1. orthorhombic Sn$_2$SSe$_2$Te (Imm2), (110) face, film 16.3 angstroms in thickness: PBEsol surface energy per unit area 0.27 J m⁻²